Calculated properties

When LaAuZn₂ in Cmcm, No. 63 is calculated with DFT (r2SCAN), the cell volume per atom is 20.5 Å³/atom. When Ca2CuAl4Ge2 in I4/mmm is calculated with DFT (r2SCAN), the cell volume per atom is 19.4 Å³/atom. When Na₂TcF₇ in C2/c, No. 15 is calculated with DFT (r2SCAN), the cell volume per atom is 12.9 Å³/atom. When MnAu₂Sn₆ in Immm, No. 71 is calculated with DFT (r2SCAN), the cell volume per atom is 24.6 Å³/atom.